First-principles data

We ran HSE06 (relaxed in HSE06) on amorphous indium gallium oxide (3:1 In:Ga) with one O replaced by N (on O site, pre-defect bond distances to Ga/In/In = 1.82/2.23/2.24 Å) (remark: a learned potential made the glass; not checked against measurements, and a related check on crystals missed; the RPA puts such levels lower in energy; one site in one model) and found that its (+1/-1) transition level below the conduction band is 0.51 eV.
We ran HSE06 (relaxed in HSE06) on interstitial O in amorphous InGaZnO4 (cooled at 270 K/ps) (at a site where it rests at charge 0 as a peroxide ion, with O bonded to Ga at 1.98 Å, Ga at 2.12 Å, and O bonded to In at 2.09 Å, In at 2.22 Å) (remark: a learned potential made the glass; not checked against measurements, and a related check on crystals missed; the RPA puts such levels lower in energy; one site in one model) and found that its (0/-2) transition level below the conduction band is 1.29 eV.
We ran HSE06 (relaxed in HSE06) on N on O's site in amorphous In-Zn oxide (In:Zn = 5:1) (at an O site originally bonded to Zn at 1.97 Å, Zn at 2.01 Å, In at 2.16 Å, In at 2.18 Å) (remark: a learned potential made the glass; not checked against measurements, and a related check on crystals missed; the RPA puts such levels lower in energy; one site in one model) and found that its (+1/-1) transition level below the conduction band is 0.34 eV.
When V_O in amorphous In-Ga-Zn-O (In:Ga:Zn = 1:1:2 at. ratio) (162-atom model no. 5) is calculated with DFT-HSE06 (remark: a learned potential made the glass; not checked against measurements; the RPA puts such levels lower in energy), the +2/0 transition level depth below the conduction band edge, from the global-minimum site of each charge state is 0.18 eV.
We ran DFT-r2SCAN on N occupying the oxygen site in amorphous 10:1:1 In-Ga-Zn oxide (site: O, original coordination: 4 In (2.11, 2.18, 2.20, 2.44 Å)) (remark: a learned potential made the glass; not checked against measurements, and a related check on crystals missed; a single hole may be bound too weakly; one site in one model) and found that its (+1/0) donor level below the conduction band is -0.23 eV, its (0/-1) acceptor level below the conduction band is 0.20 eV, its (+1/0) donor level above the valence band is 1.12 eV and its (0/-1) acceptor level above the valence band is 0.68 eV.
When F occupying the oxygen site in amorphous 1:2:1 In-Ga-Zn oxide (site: O, original neighbors: Ga 1.95 Å, Ga 1.98 Å, Zn 2.03 Å, In 2.16 Å) is calculated with DD-PBE0 (remark: a learned potential made the glass; not checked against measurements; one site in one model; the ion has left its site, so it's more like an interstitial near a neutral vacancy; includes a lasting rearrangement of the glass), the (+1/-1) transition level below the conduction band is -0.31 eV.
We ran DFT-HSE06 on amorphous gallium zinc oxide (1:2 Ga:Zn) with one O replaced by F (oxygen site, original nearest neighbors: Ga 1.87 Å, Zn 1.99 Å, Zn 2.20 Å, Zn 2.21 Å) (remark: a learned potential made the glass; not checked against measurements; one site in one model) and found that its (+1/-1) transition level below the conduction band is -0.01 eV.
When a single O$_2$ molecule in an interstitial position in amorphous 2:1 In-Ga oxide (void-adjacent site whose q = 0 configuration is triplet O$_2$ with neither O metal-bound) is calculated with DFT-r2SCAN (remark: a learned potential made the glass; not checked against measurements, and a related check on crystals missed; one site in one model), the (0/-1) acceptor level below the conduction band is 0.23 eV.
We ran DD-PBE0 on amorphous gallium zinc oxide (5:1 Ga:Zn) with one O replaced by N (at an O site with original Ga–O bond lengths of 1.83, 1.86 and 1.93 Å) (remark: a learned potential made the glass; not checked against measurements, and a related check on crystals missed; a single hole may be bound too weakly; one site in one model; includes a lasting rearrangement of the glass) and found that its (0/-1) acceptor level below the conduction band is 1.84 eV and its (0/-1) acceptor level above the valence band is 2.85 eV.
When V_O in amorphous In-Ga-Zn-O (In:Ga:Zn = 4:2:3 at. ratio) (168-atom model no. 6) is calculated with DFT-r2SCAN (remark: a learned potential made the glass; not checked against measurements; the RPA puts such levels lower in energy; corrected for the glass's own relaxation), the +2/0 transition level depth below the conduction band edge, from the global-minimum site of each charge state is -0.49 eV.
When F on O's site in amorphous In-Ga-Zn oxide (In:Ga:Zn = 1:1:4) (at an O site originally bonded to Ga at 1.82 Å, Zn at 1.89 Å, Zn at 1.92 Å) is calculated with DD-PBE0 (remark: a learned potential made the glass; not checked against measurements; one site in one model), the (+1/-1) transition level below the conduction band is -0.79 eV.
We ran DFT-HSE06 on H_i defect in amorphous In-Ga-Zn oxide, cation ratio In:Ga:Zn = 2:1:3 (mean value over the sites) (remark: a learned potential made the glass; not checked against measurements; the RPA puts such levels lower in energy) and found that its charge transition level ε(+1/-1) below the CBM with the -1 state restricted to the hydride is -1.01 eV.